Q: What does DD-RSH-CAM give for Ba on B's site in Al7BN8 (Cm) (an ordered alloy) (remark: this charge state isn't settled)?
A: The nearest-neighbor Ba-N distance (charge state +3) is 2.47 Å, the barium displacement from the lattice site in the +3 charge state is 0.85 Å, the nearest-neighbor Ba-N distance (charge state +2) is 2.41 Å, the barium displacement from the lattice site in the +2 charge state is 0.08 Å, the nearest-neighbor Ba-N distance (charge state +1) is 2.40 Å and the barium displacement from the lattice site in the +1 charge state is 0.15 Å.